DFT results

At the DFT (r2SCAN) level, the (100) surface of FeSe2 (Pa-3) (no spin) shows a surface energy σ of 0.9 J/m^2.
According to DFT (r2SCAN), orthorhombic MgRh2Y2 (Immm) has a K0 of 97 GPa.
According to DFT (LDA), tetragonal CoNiSi4 (P4/mmm) has a net magnetization of 0.0 μB/atom.
According to DFT (r2SCAN), tetragonal GaNi6Ta (P4/mmm) has a shear modulus of 108 GPa and an elastic modulus of 278 GPa.
According to r2SCAN+rVV10, monoclinic zirconium(IV) molybdate (ZrMo2O8) (C2/m) has a ρ of 4.35 g/cm³, an energy above the convex hull of competing phases of 27 meV/atom and an atomization energy per atom of 6.22 eV/atom. As measured, ZrMo2O8 (monoclinic, C2/c) has a density of 4.771 g/cm³ (powder, X-ray density, X-ray diffraction).
According to DFT (r2SCAN), a helium interstitial in cubic Al2Co (Fd-3m) has an interstitial helium binding energy of -2.71 eV, a partial atomic volume of a single added He atom of 7.9 Å³ and a Δμ_tot of the cell upon incorporation of a single He atom of 0.00 μB.
According to r2SCAN+rVV10, orthorhombic Bi2Ga4O9 (Pbam) has a formation energy per atom of -1.9 eV/atom.
According to r2SCAN with the RPA's correction, epsilon-cobalt monosilicide has a mean formation energy of a set of vacancies (RPA-corrected) of 1.06 eV.
According to the study of a defect in DD-RSH-CAM (with r2SCAN's lattice and size correction), a magnesium interstitial in monoclinic Ag2In2S6Si (Cc) has a DD-RSH-CAM donor transition level below the conduction band minimum of 0.64 eV and a min(ET − EV, EC − ET) for the deepest defect level in DD-RSH-CAM of 0.64 eV.
According to DFT (r2SCAN), hexagonal Hg2INaO2 (P6222) has a ρ of 7.40 g/cm³, an energy above the convex hull of competing phases of -46 meV/atom and an atomization energy per atom of 2.31 eV/atom.
According to hybrid DFT (HSE06), monoclinic BGa3N4 (Cm) has a calculated direct gap Eg^dir of 3.67 eV, a calculated band-gap energy (incl. SOC) of 3.67 eV, a ρ of 5.79 g/cm³ and an energy above the convex hull of competing phases of 281 meV/atom.
At the DFT (r2SCAN) level, SrLaCu4 (Pmmm) shows a ρ of 6.25 g/cm³, an energy above the convex hull of competing phases of 39 meV/atom, an atomization energy per atom of 3.65 eV/atom and a density of states at the Fermi level of 0.65 per eV per atom.